Calculated properties

## Ta-Ag-Pd compound Ta₂Ag₃Pd in Pm
SevenNet-0 (machine-learned potential) results
volume per atom: 17.3 Å^3/atom

## SrTiNiAs₂ (strontium titanium nickel arsenide) in I4̄m2
r²SCAN results
remark: doubtful: the average over energy may be far from the value at the Fermi level itself, and can even change the other way
D(E) averaged from about 0.2 eV below to about 0.2 eV above EF: 0.181 states/eV per atom

## In₆GaPAs₆ in R3m
r²SCAN results
formation enthalpy: -0.37 eV/atom

## Zr4AlAsN2 in P-6m2, on the lattice of Ti4AlAsN2
r²SCAN results
ρ(300 K): 25.4 uOhm cm

## Ta-Tl compound Ta₃Tl in P4/mmm, at 1.5 GPa
r²SCAN results
calculated band-gap energy: 0.00 eV

## MgZn₃O₄ (magnesium zinc oxide) in R3̄m, at 8 GPa
GGA-PBEsol results
volume per atom: 9.3 Å^3/atom

## Hf₄O (hafnium oxide) in Pm3̄m
GGA-PBEsol results
softest optical mode frequency at q = 0 (negative if unstable): 116.4 1/cm

## hafnon (hafnium orthosilicate), +0.5% axial strain in the [001] direction
B3PW91 results
calculated direct gap Eg,dir: 7.846 eV
E_strained − E_unstrained: 0.284 meV/atom
uniaxial stress (tension positive): 2.020 GPa

## RbCrTeS in Cm
HLE16 results
magnetic moment: 0.75 μ_B/atom

## COSe in R3m
LDA+SOC results
calculated direct gap Eg,dir: 4.044 eV

## ReTiMoS6 in P3m1
r2SCAN+rVV10 results
remark: doubtful
spin polarization ratio near the Fermi energy: 34.91 %

## MgHg3S4 in I-42m
r²SCAN results
remark: without LO-TO splitting
highest phonon wavenumber at q = 0 (without LO–TO splitting): 337 1/cm

## Ta-Ru-Al compound TaRu₂Al in Fm3̄m, using the TaCo₂Al cell parameters
r2SCAN+SOC results
calculated band-gap energy: 0.00 eV

## HF (hydrogen fluoride) in Cmc2₁, at 1 GPa
rVV10 results
calculated direct gap Eg,dir: 7.546 eV

## InGaAl₂P₄ (indium gallium aluminum phosphide) in Cm, -3% (001) biaxial strain
r²SCAN results
E_strained − E_unstrained: 19.26 meV/atom
average in-plane stress (tensile positive): -4.864 GPa

## Ga2PAs in Pmc21
r²SCAN results
volume per atom: 21.5 Å^3/atom